Simulation summary

A surface W atom (bonded to 10 W, and to Cl of the adsorbate; level with the adsorbate-free surface's top heavy atom; one of 10 alike) beside the adsorbed product of the step MoCl3* → MoCl2* + Cl* (earlier: MoCl5 dissociates at its bond to Cl, then the fragment gives Cl to the face) on W(110) (clean surface) (adsorbed at a surface density of 0.88 × 10¹⁴ per cm²) was studied in r2SCAN on r2SCAN+rVV10 geometries (remark: one Cl had left the Mo atom beforehand, which the equation doesn't show; the product may have lower forms), where its W Bader charge (ground state) equals 0.16 e, its Bader charge on W in the core-hole state, including the charge of the hole equals -0.40 e and its difference between the highest and lowest initial-state W 4f7/2 shifts of like atoms equals 0.19 eV.